r2SCAN on HSE06 geometries gives a defect pair of Si-site Mg and Si-site Sc (Mg(Si)–Sc(Si)) in 4H-SiC (4H polytype, charge -1, spin 1, on the hexagonal site of Si and the quasi-cubic site of Si, about C1 symmetry, nucleus: Sc with 4 C at 2.10 to 2.18 Å, part of the defect, 2.1 Å from the atom with the most spin) (remark: transition-metal guests' couplings missed their lab check; the ground state is unsure) an isotropic component of the ⁴⁵Sc hyperfine interaction of 26.5 MHz and an axial anisotropic part b of the scandium-45 hyperfine tensor (A∥ = a + 2b) of 14.0 MHz.
r2SCAN on HSE06 geometries gives a defect pair of Ga-site Sc and a N self-interstitial (Sc(Ga)–N(i)) in GaN (charge +2, spin 1/2, about Cs symmetry, nucleus: Sc with 6 N at 2.02 to 2.40 Å, part of the defect, 2.36 Å from the atom with the most spin) (remark: transition-metal guests' couplings missed their lab check) an isotropic component of the ⁴⁵Sc hyperfine interaction of -15.4 MHz and an axial anisotropic part b of the scandium-45 hyperfine tensor (A∥ = a + 2b) of 1.30 MHz.